First-principles data

Q: What does DFT (r2SCAN) give for interstitial S in TiN in Fm-3m (most stable site, S takes a site of N and pushes that atom out, S next to 6 Ti and 6 N, host N displaced off the lattice sites)?
A: The d_min(S-Ti) is 2.31 angstrom, the d_min(S-N) is 2.94 angstrom and the S–vacancy distance (vacancy on the nearest ideal N site) is 0.12 angstrom.